DFT results

Crystal, Space group, Theory, E_f [eV atom⁻¹]
CsRbCu₂ZrSe₄, #3, r2SCAN+rVV10, -1.2
K₂Na₂CeS₄, #12, r2SCAN+rVV10, -1.6
Cs₂LiMnBr₅, #36, r2SCAN+U+rVV10, -1.7
ordered SrMg₀.₅Zn₀.₅Pd, #72, r2SCAN, -0.5
Ba₈As₃PBr₄, #166, r2SCAN+rVV10, -1.9
Ta₆VFe, #139, r2SCAN, 0.0
PbUBr6, C2/c, r2SCAN+rVV10, -1.4
ScCoNi, #74, r2SCAN, -0.4
ordered Cs₀.₅Li₀.₅I, #36, r2SCAN+rVV10, -1.6
ScTaAl₂, #47, r2SCAN, -0.3
CaPd3Au, Imma, r2SCAN, -0.5
Tl₂PuO₂Cl₄, #12, r2SCAN+U, -1.8